Calculated properties

## interstitial F in amorphous In-Ga oxide (In:Ga = 1:5), at a site where it rests at charge -1 as a fluoride ion, with F bonded to Ga at 2.03 Å, Ga at 2.09 Å, Fermi level at the conduction band minimum, against ½F2
DD-PBE0 results
remark: a learned potential made the glass; not checked against measurements; one site in one model
formation energy at charge -1: -3.71 eV

## the gas-phase dissociative electron attachment e⁻ + W(NMe2) → W + NMe2⁻
ωB97M-V//ωB97X-D3(BJ) results
remark: not checked against measurements; includes a large, rough spin-orbit shift; a ground state's spin is unsure
thermodynamic threshold (T = 0 K): 3.13 eV

## grain boundary diffusion of C along the Σ5 (310)[001] symmetric tilt grain boundary in fcc Ag
RPBE results
remark: the same calculation in r2SCAN missed its lab check
energy of the segregated solute minus that at its most stable site in bulk Ag: -0.39 eV

## gas-phase reaction Ir(acac)3 → Ir(acac)2 + acac, acac: acetylacetonato
PBE0-D3(BJ) results
remark: not checked against measurements
BDE_298: 304.3 kJ/mol
entropy of reaction, ΔS_rxn (T = 298 K, P = 1 bar): 233 J/(mol K)

## 4H-SiC (P63mc), O on C's site next to interstitial O, 4H polytype, charge +1, spin 1/2, on the hexagonal site of C, about Cs symmetry, nucleus: Si with 4 C at 1.86 to 1.89 Å, 2.97 Å from the atom with the most spin, mean of 2 alike
r2SCAN on HSE06 geometries results
remark: this charge is never the stable one; the isotropic part lacks core polarization
²⁹Si Fermi contact term: -27.7 MHz
²⁹Si dipolar hyperfine coupling T (A∥ = a_iso + 2T): -1.48 MHz

## amorphous InGaZnO4 with 6.9 OH per nm², C atom (in C3H9Si; bonded to 3 H and Si; one of 3 alike) of reacted SiMe3Cl (split into C3H9Si (on O) and Cl (on In)), coverage 0.86 per nm²
HSE06 ΔSCF on r2SCAN+rVV10 geometries results
remark: its lab check passed, but had no case like this; one small patch, and a learned potential made the glass; the surface is metastable, as it has a lower form; other products may be lower
binding energy E_b of the carbon 1s level with respect to the vacuum level of the surface without adsorbates (calibrated to one measured line): 289.47 eV

## surface reaction cyclo[CH2CHCHCHCHCHCHCH](ads) → cyclo[CCH2CHCHCHCHCHCH](ads) + H(ads) on PtSi(011) (Si termination, b < a < c setting)
rev-vdW-DF2 results
d(C–H) at the transition state for the bond being cleaved: 1.50 Å
modulus of the imaginary harmonic frequency of the transition structure on a rigid slab: 805 cm⁻¹
q_Bader(ads) at the TS: -1.04 e
ZPE correction to E_a,fwd: -0.18 eV

## N_O defect in a-In-Ga-O (In/Ga = 2/1), O site, originally CN = 4 with r(O–In) = 2.08, 2.14, 2.15, 2.40 Å
HISS results
remark: a learned potential made the glass; not checked against measurements, and a related check on crystals missed; a single hole may be bound too weakly; one site in one model
correlation energy U: 1.06 eV

## Al-substituted rutile TiO2 (8-f.u. supercell, 2 Al_Ti, 1 oxygen vacancy), fully strained (110) epilayer on IrO2, lowest-energy configuration sampled, SG Cm
r2SCAN+rVV10 results
remark: not checked against measurements
ΔE_strain relative to the unstrained structure: 125.3 meV per formula unit
mean biaxial stress (negative if compressive): 9.6 GPa
in-plane strain imposed via the basal lattice parameter (positive = tensile): -1.32 %
imposed in-plane lattice strain via the c-axis length (+ = tensile): 7.01 %

## initially bare Ru(0001), after adsorbing 4.0 Br per nm², reaction HBr(g) → Br(surface) + 1/2 H2(g), 0.76 nm² cell
RPBE//r2SCAN+rVV10 results
remark: r2SCAN+rVV10 missed its lab check
cumulative average reaction energy up to this coverage, starting from zero: -1.44 eV

## single-silanol-terminated (101) surface of α-cristobalite SiO2 with a hydroxyl density of 4.9 nm⁻², etch step (*O)3Si(CF3) + H2O(g) → (*O)3Si(OH) + CHF3(g) (H2O replacing CF3), in-plane cell area of 1.63 nm²
HSE06-D3(BJ)//r2SCAN+rVV10 with a CCSD(T) cluster correction results
remark: r2SCAN+rVV10 missed its lab check on barriers; a higher saddle may lie on the way
energy barrier from the adsorbed reactants to the transition state: 1.83 eV
E_TS (relative to separated reactants): 1.29 eV
reverse barrier from the adsorbed products: 3.13 eV

## the reaction CH3N(C)CH2CNC* → CH3N(C)CH2C* + CN* on Ni(111)
RPBE//rev-vdW-DF2 results
remark: not checked against measurements
energy change of the surface reaction, each species adsorbed on its own: -0.41 eV

## an O vacancy holding one H in amorphous In-Ga-Zn oxide (In:Ga:Zn = 1:2:1), mean over sites
HSE06 (relaxed in HSE06) results
remark: a learned potential made the glass; not checked against measurements; in r2SCAN it would probably ionise first at some sites
lowest activation energy for one-step transfer of H from metal to oxygen forming OH, charge +1: 1.31 eV
lowest barrier for a single H hop between metal atoms, charge state +1: 1.64 eV

## bare Mo(110) slab, reaction Ru(EtCp)2 → C14H17Ru* + H* (by C-H scission; Ru(EtCp)2 = bis(ethylcyclopentadienyl)ruthenium), supercell area of 1.12 nm²
optB88-vdW//r2SCAN+rVV10 results
remark: r2SCAN+rVV10 missed its lab check on barriers; crowded by its periodic images; the adsorbed molecule has a nearly broken bond
E_a from the adsorbed state: 0.30 eV

## NH2/NH-terminated amorphous Si3N4 (4.3 NH2/nm², 4.3 NH/nm²), HfCl4 adsorbed on a full inhibitor layer of benzenethiol (bound by PhSH + NH2* → C6H5S* + NH3; 3.4 per nm²), less one molecule per cell,, supercell area of 1.16 nm²
optB88-vdW//r2SCAN+rVV10 results
remark: not checked against measurements; one patch of a glass that a learned potential made; the slab has a lower form
molecular adsorption energy, E(surface + molecule) − E(surface) − E(molecule): -1.38 eV

## the gas-phase reaction Ga(OtBu)3 → Ga(OH)(OtBu)2 + Me2C=CH2
CCSD(T)//PBE0-D3(BJ) results
remark: not checked against measurements
reaction enthalpy at 298 K: 63.0 kJ/mol